At the PBEsol on HSE06 geometries level, Sc on Al's site next to Ti on Al's site in wurtzite AlN in P63mc (charge -1, spin 1, about Cs symmetry, nucleus: Al with 4 N at 1.81 to 1.91 Å, 3.18 Å from the atom with the most spin, mean of 2 alike) shows a quadrupole coupling eQVzz/h of ²⁷Al of -3.70 MHz and a net spin on the atom (in its Voronoi cell) of 0.012 electrons.

At the DD-PBE0 on HSE06 geometries level, the carbon–vacancy complex (C(Al)–Va(Al)) in corundum (Al₂O₃) (charge 0, spin 1, about C1 symmetry, nucleus: Al with 6 O at 1.81 to 2.05 Å, 10.75 Å from the atom with the most spin) (remark: the ground state is unsure) shows a quadrupole coupling eQVzz/h of ²⁷Al of 5.67 MHz and a net spin on the atom (in its Voronoi cell) of -0.007 electrons.